PBEsol predicts that In7P5As2 (Imm2) (Imm2 order with 48% unlike pairs) has a mean atomic volume of 26.2 Å3/atom.